Formula; Space group; System; Functional; Remark; Result
In-Ga-Zn oxide (amorphous, 2:3:1 metal atomic ratio); -; "In atom (with a share of the trapped electrons; neighbours O at 2.09, 2.24 and 2.26 Å; nearest metal Zn at 2.54 Å; 1.81 Å from the defect) at an O vacancy (charge 0; the missing O was bonded to 2 In, 1 Ga and 1 Zn; nearest metals Zn at 1.4 Å, In at 1.8 Å, In at 2.3 Å, Ga at 2.7 Å and Ga at 3.8 Å)"; r2SCAN ΔSCF; "not checked against measurements; a learned potential made the glass"; core-level In 3d binding-energy shift (relative to its element's mean in the defect-free film) -0.38 eV
one adsorbed B atom on an Ta(110) substrate; -; -; PBEsol; the same calculation in r2SCAN+rVV10 missed its lab check on barriers; hopping diffusion barrier in the easiest direction 1.065 eV
diffusion of the interstitial N along the coincidence interface of Al-terminated θ-CuAl2(001) with TiN(001); -; matched at 1:4 surface cells, rotated by 0°, TiN strained by 0.3% and 0.3%; r²SCAN; "this method missed its lab check; an idealized interface"; "migration barrier (along [010]) 1.88 eV; migration barrier (along [-100]) 1.88 eV; migration barrier in the easiest direction minus the bulk's 0.11 eV; migration barrier in the easiest direction minus the bulk's, plus the segregation energy 0.13 eV"
GaN:Ca,Ge (4.17 and 4.17 cat%, respectively), layered hexagonal structure with the layers fixed flat; -; zero external stress, random alloy modelled by one Ga44Ca2Ge2N48 SQS; PBEsol; not checked against measurements; "lattice constant a 3.338 Å; lattice constant c 4.686 Å"
non-crystalline Ga-Zn oxide of metal composition Ga:Zn = 1:1; -; "Zn atom (bonded to 4 O; 2.94 Å from the defect) at interstitial H (charge +1; as a hydroxyl; nearest metals Ga at 2.4 Å, Ga at 2.5 Å, Ga at 2.6 Å, Zn at 2.9 Å and Zn at 3.1 Å)"; LAK on r2SCAN geometries; "such values missed their lab check; a learned potential made the glass; includes a lasting rearrangement of the glass"; quadrupole coupling C_Q of ⁶⁷Zn 13.6 MHz
low-density a-InGaZnO4 (ρ = 5.53 g/cm³); -; "O atom (bonded to 1 In, 1 Ga and 1 Zn; 3.48 Å from the defect) at two interstitial H from a split H2 (charge 0; as one H on metal and a hydroxyl; the metals nearest to either H are Zn at 1.7 Å, Zn at 1.7 Å, Zn at 2.3 Å, Ga at 2.4 Å and Ga at 2.6 Å)"; r²SCAN; "not checked against measurements; a learned potential made the glass; with the core hole its sign may differ"; "initial-state O 1s binding-energy shift (relative to its element's mean in the defect-free film) -0.07 eV; initial-state O 1s binding-energy shift (relative to the same atom without the defect) 0.18 eV"
wurtzite Zn0.67Mg0.33O(0001) film sandwiched between Al-terminated NiAl(001) electrodes under short-circuit conditions; -; 8 cation planes thick, ordered alloy with zigzag chains of the rarer cation, CsCl-type NiAl strained to fit the film, single domain, planes counted from the interface that the polarization points away from; r2SCAN+rVV10; "not checked against measurements; an interface reacted"; "density of states at the Fermi level in cation plane 7 0.016 per eV per cation; density of states at the Fermi level in cation plane 8 0.052 per eV per cation"
hafnium diboride; P6/mmm; N hopping between interstitial positions, slowest direction, parallel to [001]; r2SCAN + harmonic transition-state theory; "not checked against measurements; a lower path may have been missed"; "log10 of the diffusivity in m²/s (100 °C) -26.2; log10 of the diffusivity in m²/s (400 °C) -17.4; log10 of the diffusivity in m²/s (800 °C) -13.3; activation energy of diffusion (Arrhenius slope at 400 °C) 1.46 eV; log10 of the diffusion prefactor D0 in m²/s (400 °C) -6.5"
H/InN(0001), with the reaction site excluded from the H coverage; -; "reaction Ga(CH3)3(g) + NH2* → NH(Ga(CH3)2)* + CH4(g) (exchange with a surface group; the two bonds swap partners) at a surface In atom, 3/4 ML H, with an H-terminated In neighbour, 1.30 nm² supercell"; rev-vdW-DF2//r2SCAN+rVV10; "not checked against measurements; other bonds change too; the surface rearranged as it relaxed"; "reaction energy (from the separated reactants to the separated products) -0.60 eV; reaction energy (from the separated reactants to the adsorbed products, before desorption) -0.72 eV; desorption energy of the gaseous product 0.11 eV"
SiHF(ads) → SiH(ads) + F(ads) on the Pt(111) surface; -; -; harmonic transition-state theory on rev-vdW-DF2; "this method missed its lab check on barriers; the saddle has no imaginary mode on a rigid slab"; "log10 of the forward rate constant in s⁻¹ (200 °C) -6.1; log10 of the forward rate constant in s⁻¹ (300 °C) -2.8; log10 of the forward rate constant in s⁻¹ (400 °C) -0.6; log10 of the backward rate constant in s⁻¹ (300 °C, per site at unit coverages) 11.0"
iridium monosilicide; Pnma; Ga dopant on a Si site, rich limits from the elemental reference phases or the onset of spontaneous vacancy formation, neglecting secondary compound phases; RPBE on r2SCAN geometries; not checked against measurements; "solution energy (Ir-rich, Ga from bulk Ga) -0.48 eV; solution energy (Si-rich, Ga from bulk Ga) 0.85 eV"
titanium; P6_3/mmc; Al_Ti at the unstable stacking fault along the 1/3[-12-10] slip path on (10-10); PBEsol on r2SCAN geometries; not checked against measurements; "segregation energy (on the site nearest the fault plane, negative if bound) 0.224 eV; segregation energy (on the lowest site near the fault, negative if bound) -0.013 eV"
non-crystalline In-Ga oxide of metal composition In:Ga = 1:5; -; Ga atom (bonded to 5 O at 1.85 to 2.27 Å), pristine structure from quench run 6; r2SCAN with semicore states; "such values missed their lab check; a learned potential made the glass"; quadrupole coupling C_Q of ⁷¹Ga -14.8 MHz
SiH3Cl* on Si-terminated PtSi(011) (b < a < c) at a preadsorbed Si coverage of 15.8 nm⁻²; -; supercell area of 1.58 nm²; rev-vdW-DF2; the search may have missed a lower arrangement of the layer; "net Bader charge on the adsorbate -0.04 e; work function change on adsorption -0.10 eV; highest harmonic wavenumber of the adsorbate 2191 cm-1"
monoclinic ZrO2; P21/c; N on O's site next to Si on Zr's site, charge 0, spin 1/2, on the O site with 4 Zr at a mean 2.21 Å, about C1 symmetry, nucleus: Si with 3 O at 1.65 to 1.70 Å and 1 N at 1.77 Å, part of the defect, 1.77 Å from the atom with the most spin; PBEsol on HSE06 geometries; this charge is never the stable one; net spin on the atom (in its Voronoi cell) -0.001 electrons
Rh in place of one Mo atom 1.2 Å below the Si-terminated hexagonal MoSi2(10-11) surface; -; -; RPBE on rescaled rev-vdW-DF2 geometries; the same calculation in rev-vdW-DF2 missed its lab check on pure metals; "substitution energy (Rh taken from solid Rh, Mo returned to solid Mo) -0.37 eV; segregation energy (from the like site 4.6 Å deep, negative if this site is favored) -0.70 eV"
clean NiSi(010) surface (indexed in Pnma with b as the shortest axis); -; Hf atom (bonded to 4 N, and to Si and Ni of the surface) of intact adsorbed Hf(NMe2)4, surface concentration Γ = 0.44 nm⁻²; r2SCAN on r2SCAN+rVV10 geometries; "the thin slab distorts; the surface is metastable, as it has a lower form; partly dissociated, with a bond stretched by over 18%"; "Bader charge of Hf (ground state) 2.23 e; Bader charge of Hf (with the core hole, counting its charge) 1.99 e; adsorbate's gain of Bader electrons with the core hole (which overstates the charge transfer) 0.95"
a single Ge adatom on Hf(0001); -; -; transition-state theory on r2SCAN+rVV10 with PBEsol's prefactor; "this method missed its lab check on barriers; the slab's magnetism may be an artefact"; "rate per path of hopping in the easiest direction (25 °C) 9.4e+06 s⁻¹; rate per path of hopping in the easiest direction (100 °C) 1.2e+08 s⁻¹; rate per path of hopping in the easiest direction (250 °C) 2e+09 s⁻¹; rate per path of hopping in the easiest direction (400 °C) 9.8e+09 s⁻¹"
TaN; P-62m; Ar migration by the interstitial mechanism, on the way Ar takes a site of N and pushes that atom out, in the fastest direction, along [001]; r2SCAN + harmonic transition-state theory; "not checked against measurements; the small cell strains the interstitial, raising its energy; the small cell strains the saddle, raising its energy; one saddle of the network is mostly a move of host atoms, with an assumed prefactor; a lower path may have been missed; most of the impurity would be trapped at vacancies, so a measured diffusivity would be lower"; "log10 of the diffusivity in m²/s (100 °C) -50.3; log10 of the diffusivity in m²/s (400 °C) -30.4; log10 of the diffusivity in m²/s (800 °C) -21.1; activation energy of diffusion (Arrhenius slope at 400 °C) 3.32 eV; log10 of the diffusion prefactor D0 in m²/s (400 °C) -5.5"
H_i in the interface region of Al2O3 on As-terminated GaAs(001); -; 1.0 Å into GaAs, measured from its bottom As-terminated (001) boundary with Al2O3 (interface 2), bonds to As: 1 at q = +1, 1 at q = -1; HSE06; "one site in one model; this method missed its lab check; includes rebonding"; mass-weighted displacement ΔQ between the charge states (+1/-1) 19.0 amu^½ Å
MoCl5 adsorbed on bare Al(111); -; coverage 0.91 per nm², intact; r2SCAN+rVV10; -; "deformation energy of the surface 0.52 eV; deformation energy of the adsorbate 2.28 eV; interaction energy of the deformed adsorbate and surface -6.60 eV; nonlocal dispersion term of the adsorption energy -0.51 eV; zero-point energy change on adsorption 0.00 eV; highest harmonic wavenumber of the adsorbate 355 cm-1"
V_O–N complex near the a-HfO2/a-SiO2 interface; -; 1.5 angstroms inside the SiO2 (amorphous) from interface 1; HSE06; "one site in one model; this method missed its lab check"; transition level above valence band of amorphous HfO2 (+1/-1) 1.84 eV
decomposition of NH3* to NH2* + H* on the (10-15) surface of ruthenium precovered with ethylbenzene at 1.8 molecules per square nanometer; -; 1.69 nm² cell, PhEt: ethylbenzene; r2SCAN+rVV10//rev-vdW-DF2; "the same calculation in rev-vdW-DF2 missed its lab check on clean surfaces' barriers; the clean surface's cell may differ in width"; energy of the transition state less that on the clean surface, both relative to the gas 0.66 eV
intergranular diffusion of tantalum along the Σ3(111)[1-10] symmetrical tilt boundary of bcc molybdenum; -; -; r²SCAN; this method missed its lab check; "activation energy including any defect formation (along [1-10]) 2.33 eV; activation energy including any defect formation (along [11-2]) 2.33 eV; activation energy in the easiest direction minus the bulk's -2.16 eV; activation energy in the easiest direction minus the bulk's, plus the segregation energy -2.13 eV"
gas-phase proton-transfer reaction WH3F3 + H2 → WH4F2 + HF; -; -; ωB97M-V//ωB97X-D3(BJ); this method missed its lab check on transition metals' reaction enthalpies; "reaction enthalpy at 298 K 112.2 kJ/mol; Gibbs energy of reaction at 100 °C and 1 bar 106.5 kJ/mol; Gibbs energy of reaction at 200 °C and 1 bar 105.2 kJ/mol; Gibbs energy of reaction at 300 °C and 1 bar 104.2 kJ/mol; Gibbs energy of reaction at 400 °C and 1 bar 103.3 kJ/mol"
amorphous SiO_x (x = 1.75) in a supercell of composition Si40O70; -; one triplet O2 molecule, at one cell's bottleneck, in a ring of 7 Si and 6 O atoms, centred 2.34 Å from the nearest atom of the undisturbed glass, closest contact O to O 2.63 Å, at the transition state; r2SCAN+rVV10; "the glass is a bond-switching model; the search can miss sites where the gas takes an electron or reacts"; "harmonic wavenumber of the guest with the glass held still (highest mode) 1620 cm-1; harmonic wavenumber of the guest with the glass held still (2nd highest mode) 240 cm-1; harmonic wavenumber of the guest with the glass held still (3rd highest mode) 210 cm-1; harmonic wavenumber of the guest with the glass held still (4th highest mode) 150 cm-1; harmonic wavenumber of the guest with the glass held still (5th highest mode) 110 cm-1"
reaction Cu(hfac)(vtms)* → Cu(hfac)* + vtms* on Al/Cu-terminated η2-CuAl(001) (axes b < c < a); -; hfac: hexafluoroacetylacetonate, vtms: vinyltrimethylsilane, SiC5H12; r2SCAN+rVV10//rev-vdW-DF2; this method puts whole depositions too far uphill; reaction energy (each species adsorbed separately) -0.49 eV
amorphous SiO2 carrying 2.1 O-bound trimethylsilyl groups and 2.1 OH on each square nanometer; -; etch step (*O)3Si(OSi(CH3)3) + H2O(g) → (*O)3Si(OH) + Si(CH3)3(OH)(g) (H2O replacing OSi(CH3)3), four-coordinate Si site, Si-O = 1.59/1.61/1.65/1.65 Å in the initial state, 1.59 Å bond dissociates, 1.45 nm² periodic cell; HSE06-D3(BJ)//r2SCAN+rVV10 with a CCSD(T) cluster correction; "r2SCAN+rVV10 missed its lab check on barriers; one patch of a glass that a learned potential made; one site of one small amorphous model"; "activation barrier (from the adsorbed state) 1.37 eV; transition-state energy (relative to the separated reactants) 1.09 eV; reverse barrier (from the adsorbed products) 1.25 eV; overall barrier (largest rise from any state to a later one, desorption included) 1.37 eV"
HfO2 on Si(001); -; "Hf atom (bonded to 6 O at 1.99 to 2.52 Å; 2.8 Å from the defect's centre; 2.7 Å into the amorphous HfO2 from the interface) at an O vacancy (charge +2; 2.7 Å into the amorphous HfO2 from the interface) in a stack"; HSE06; "one small model of the interface; includes a wider rearrangement of the stack; atoms move off their sites"; intrinsic-atomic-orbital (IAO) charge of Hf (ground state) 1.55 e
Ca,W co-doped antipolar orthorhombic Pbca Hf0.5Zr0.5O2 with 3.12% Ca and 3.12% W on the cation sites; -; zero external stress, random alloy modelled by one Hf15Zr15CaWO64 SQS; HSE06 on r2SCAN+rVV10 geometries; not checked against measurements; energy relative to the polar Pca21 phase -9.8 meV per formula unit
a shorted capacitor of wurtzite Al0.86B0.14N (0001) between Ti-ended TiN(111) electrodes; -; 8 cation planes thick, ordered alloy with zigzag chains of the rarer cation, rock-salt TiN strained to fit the film, single domain; HSE06 band edges on the r2SCAN+rVV10 line-up; "this method missed its lab check; an interface reacted"; "electron barrier (interface that the polarization points away from) 1.92 eV; electron barrier (interface that the polarization points toward) 2.42 eV; hole barrier (interface that the polarization points away from) 3.97 eV; hole barrier (interface that the polarization points toward) 3.47 eV"
silicon-I; -; substitutional B next to substitutional Al, overall spin moment 0 μB when the defect charge is 0, 1 μB when it is -1; DD-r2SCAN; -; "transition level above valence band (0/-1) 0.08 eV; transition level below conduction band (0/-1) 1.06 eV"